Calculated properties

W2SnSe4STe (Cm) / r2SCAN+rVV10 / mean interatomic distance between sulfur and its 2 nearest neighbouring atoms: 2.397 Å / mean interatomic distance between selenium and its 2 nearest neighbouring atoms: 2.584 Å